* Rh(CH<sub>2</sub>CHCH<sub>2</sub>)* + O* → Rh* + CH<sub>2</sub>CH(CH<sub>2</sub>)O* on Rh(211): RPBE//rev-vdW-DF2 (remark: this method puts whole depositions too far uphill) reaction energy (each species adsorbed separately) 1.40 eV
* amorphous HfO2 with 6.7 OH per nm², reaction O-H* + Ru(tmm)(CO)3 → O-Ru(CO)3(tmm·H)* (Ru(tmm)(CO)3 = tricarbonyl(trimethylenemethane)ruthenium) at a full inhibitor layer of 3-hexyne (bound by hexyne + H* → C6H11*; 2.5 per nm²), less one molecule per cell,, 1.19 nm² cell: optB88-vdW//r2SCAN+rVV10 (remark: not checked against measurements; one patch of a glass that a learned potential made) reaction energy (from the separated reactants to the adsorbed products) -0.48 eV
* a-Si<sub>3</sub>N<sub>4</sub> with 4.3 NH<sub>2</sub>/nm² and 4.3 NH/nm², reaction NH2* + imidazole → N2C3H3* + NH3, 1.16 nm² cell: HSE06-D3(BJ)//r2SCAN+rVV10 (remark: not checked against measurements; its edge-sharing tetrahedra may be unusually reactive; one patch of a glass that a learned potential made; other bonds change too; the slab has a lower form) reaction energy (from the separated reactants to the adsorbed products) -0.65 eV, reaction energy (from the separated reactants to the separated products) -0.49 eV, desorption energy of the gaseous product 0.17 eV
* SiBrI(a) → SiBr(a) + I(a) on the Si-terminated (10-12) face of TaSi<sub>2</sub>: rev-vdW-DF2 (remark: not checked against measurements; the surface itself rearranges) reaction energy (each species adsorbed separately) -0.97 eV